First-principles data

Sr<sub>2</sub>O<sub>5</sub>I [C2], (100) facet, 9.1 Å film by vdW-DF-cx => work function 3.50 eV